| formula | case | functional | remark | result |
|---|---|---|---|---|
| Ru(C2H4)Cl3/Ru(0001) | - | optB88-vdW//rev-vdW-DF2 | the same calculation in rev-vdW-DF2 missed its lab check; some starts fell apart, so it may be short-lived | formation energy (against Ru(s), CH4(g), HCl(g) and H2(g)) -2.00 eV |
| Ir(cyclo[CH2CHCHCHCHCH])(EtCp) adsorbed on Ir(111) | - | optB88-vdW//rev-vdW-DF2 | the same calculation in rev-vdW-DF2 missed its lab check | formation energy (against Ir(s), CH4(g) and H2(g)) 10.76 eV |
| CH3CH adsorbed on Al-terminated theta-CuAl2(001) | - | optB88-vdW//rev-vdW-DF2 | the same calculation in rev-vdW-DF2 missed its lab check | formation energy (against CH4(g) and H2(g)) 0.96 eV |
| Cl_i in amorphous InGaZnO4 with a low mass density of 5.24 g/cm³ | at a site where it rests at charge -1 as a chloride ion, with Cl bonded to Zn at 2.40 Å, In at 2.66 Å, Fermi level at the conduction band minimum, against ½Cl2 | r²SCAN | a learned potential made the glass; not checked against measurements; one site in one model | formation energy (charge -1) -1.35 eV |
| near-interfacial V_O center in the Al2O3 (amorphous)/β-Ga2O3(-201) stack | 1.0 Å into the amorphous Al2O3 from interface 2, at a site bonded to 3 Al, Fermi level at the VBM of β-Ga2O3, against O2 molecules | HSE | one site in one model; not checked against measurements | formation energy (charge +1) 2.47 eV; formation energy (charge 0) 6.50 eV |
| Rh(CH2CHCH2)(CO) adsorbed on Al/Rh-terminated RhAl(110) | - | optB88-vdW//rev-vdW-DF2 | the same calculation in rev-vdW-DF2 missed its lab check | formation energy (against Rh(s), CH4(g), H2O(g) and H2(g)) 3.31 eV |
| N on O's site in amorphous In-Ga oxide (In:Ga = 1:2) | at an O site originally bonded to Ga at 1.93 Å, Ga at 1.95 Å, Ga at 1.97 Å, In at 2.15 Å, Fermi level at the conduction band minimum, against ½N2 and ½O2 | r²SCAN | a learned potential made the glass; not checked against measurements, and a related check on crystals missed; a single hole may be bound too weakly; one site in one model; may include the glass's own relaxation; includes a lasting rearrangement of the glass | formation energy (charge 0) 4.51 eV |
| MoBr2/Mo(321) | - | r2SCAN+rVV10//rev-vdW-DF2 | the same calculation in rev-vdW-DF2 missed its lab check; some starts fell apart, so it may be short-lived | formation energy (against Mo(s), HBr(g) and H2(g)) -4.65 eV |
| F_i in amorphous Ga2O3 | at a site where it rests at charge -1 as a fluoride ion, with F bonded to Ga at 2.00 Å, Ga at 2.14 Å, Fermi level at the conduction band minimum, against ½F2 | HSE06 (relaxed in HSE06) | a learned potential made the glass; not checked against measurements; one site in one model | formation energy (charge -1) -4.02 eV |
| self-trapped holes (a peroxide at charge +2) in amorphous Ga-Zn oxide (Ga:Zn = 2:1) | on atoms within a few Å of an O site at the top of the valence band, originally bonded to Zn at 1.86 Å, Zn at 1.87 Å, Zn at 1.90 Å, Fermi level at the conduction band minimum, against the perfect film | DD-PBE0 | a learned potential made the glass; not checked against measurements, and a related check on crystals missed; a single hole may be bound too weakly; one site in one model | formation energy (charge +1) 3.23 eV |
| CCN adsorbed on Si-terminated NiSi2(111) | - | rev-vdW-DF2 | this method missed its lab check | formation energy (against CH4(g), NH3(g) and H2(g)) 4.60 eV |
| Al(iPr-amd)I adsorbed on Al/Co-terminated CoAl(110) | iPr-amd: N,N'-diisopropylacetamidinate | rev-vdW-DF2 | this method missed its lab check; a bond is so stretched that an adsorbate may be little more than its pieces; some starts fell apart, so it may be short-lived | formation energy (against Al(s), CH4(g), NH3(g), HI(g) and H2(g)) 1.50 eV |
| SiClI on MnP-type RhSi(011), Si-terminated, in the b < a < c axis setting | - | rev-vdW-DF2 | this method missed its lab check | formation energy (against HCl(g), SiH4(g), HI(g) and H2(g)) -3.06 eV |
| Ta(C2H5)Br4 adsorbate on Al3Ta(110), Al-terminated | - | r2SCAN+rVV10//rev-vdW-DF2 | the same calculation in rev-vdW-DF2 missed its lab check | formation energy (against Ta(s), HBr(g), CH4(g) and H2(g)) -4.05 eV |
| one excess H2O in molecular or dissociated (2 OH) form in a-InGaZnO (In/Ga/Zn = 1/2/1) | at a site beside a void where it rests at charge 0 as two hydroxyls, with O bonded to Zn at 2.02 Å, Ga at 2.05 Å, Ga at 2.05 Å, and O bonded to Zn at 2.03 Å, In at 2.12 Å, Fermi level at the conduction band minimum, against water vapour | HSE06 (relaxed in HSE06) | a learned potential made the glass; not checked against measurements, and a related check on crystals missed; without dispersion; one site in one model | formation energy (charge 0) -1.01 eV |
| SiHOC(CH3)(CHC(CH3)(O)) adsorbed on Ru/Si-terminated CsCl-type RuSi(110) | - | rev-vdW-DF2 | this method missed its lab check | formation energy (against CH4(g), H2O(g), SiH4(g) and H2(g)) 3.42 eV |
| Cl dopant at the O site of amorphous In-Ga-O with cation ratio In:Ga = 1:1 | at an O site originally bonded to Ga at 2.02 Å, In at 2.09 Å, In at 2.17 Å, In at 2.33 Å, Fermi level at the conduction band minimum, against ½Cl2 and ½O2 | DD-PBE0 | a learned potential made the glass; not checked against measurements; one site in one model | formation energy (charge +1) 2.87 eV |
| CHNH on the mixed cobalt/silicon-terminated CoSi (100) surface | - | rev-vdW-DF2 | this method missed its lab check | formation energy (against CH4(g), NH3(g) and H2(g)) 1.17 eV |
| Ni(CH2CHCH2)Cp adsorbed on Al/Ni-terminated NiAl(110) | - | RPBE//rev-vdW-DF2 | the same calculation in rev-vdW-DF2 missed its lab check | formation energy (against Ni(CH2CHCH2)Cp(g)) 0.18 eV; formation energy (against Ni(s), CH4(g) and H2(g)) 10.81 eV |
| CHOH adsorbed on Rh(111) precovered with 3.0 CH2CHCH2 per nm² | 1.01 nm² cell | r2SCAN+rVV10//rev-vdW-DF2 | the same calculation in rev-vdW-DF2 missed its lab check on clean surfaces; the slab's lower magnetic state isn't used | formation energy (against CH4(g), H2O(g) and H2(g)) 1.36 eV; change in adsorption energy from the clean surface (positive if weaker) 0.09 eV |
| CH3NHC/W(110) | - | optB88-vdW//rev-vdW-DF2 | the same calculation in rev-vdW-DF2 missed its lab check | formation energy (against CH4(g), NH3(g) and H2(g)) 0.93 eV |
| Ir(CH2CCH2) on the Si-terminated IrSi(011) surface (axes b < a < c) | - | rev-vdW-DF2 | this method missed its lab check | formation energy (against Ir(s), CH4(g) and H2(g)) 3.43 eV |
| interstitial O near the interface of a-SiO2 on a-InGaZnO4 (interface model 2) | 1.1 Å into the amorphous InGaZnO4 from interface 2, bonded to 2 In + 1 Zn at charge +2, bonded to 2 In + 1 Zn at charge -2, Fermi level at the VBM of amorphous InGaZnO4, against O2 molecules | r²SCAN | one site in one model; the defect moves or rebonds away from this site; not checked against measurements | formation energy (charge +1) 0.02 eV; formation energy (charge 0) 0.28 eV |
| Ta(NH)Cl2* on the N-terminated ε-TaN(10-11) surface | - | optB88-vdW//rev-vdW-DF2 | the same calculation in rev-vdW-DF2 missed its lab check; some starts fell apart, so it may be short-lived | formation energy (against Ta(s), HCl(g), NH3(g) and H2(g)) -5.97 eV |